## uncovered (110) face of molybdenum, B atom (bonded to 3 H, and to 3 Mo of the surface) of intact adsorbed BH3, areal coverage of 0.89 per square nanometer
RPBE ΔSCF on r2SCAN+rVV10 geometries results
remark: not checked against measurements
B 1s BE shift from B with 3 bonded H neighbors in BH₃ vapor (WF of the adsorbate-free surface added): -5.05 eV

## α-cristobalite SiO₂(101) slab with single (Q3) silanols at a coverage of 4.9 nm⁻², B atom (in a molecule with no bond to the surface; bonded to 3 O) of intact adsorbed B(OEt)3, areal coverage of 0.61 per square nanometer
HSE06 ΔSCF on r2SCAN+rVV10 geometries results
remark: not checked against measurements
core-level B 1s binding-energy shift (relative to B bonded to 3 O in gaseous B(OEt)3): 0.97 eV